Crystal; Symmetry; System; Method; Volume [Å³/atom]
Mo4S3Se4Te; Cm; -; PBE+D3(BJ); 19.4
CuMg4As3; P-6m2; -; SevenNet-0 (machine-learned potential); 21.2
Li4CuCoO4; P2/m; -1% biaxial strain in the (001) plane; DFT-PBE; 9.4
SnPb2S2Se; Imm2; (001) biaxial strain, ε = +1.5%; DFT (LDA); 25.4
PtNiSi2; Pmc21; -; DFT-PBEsol; 13.4
SbAlPAs; P3m1; -; DFT-PBE; 28.5
K2ClBr; P4/mmm; -; SevenNet-0+D3(BJ) (machine-learned potential); 33.1
PdMo3; Pm-3m; -; SCAN; 15.2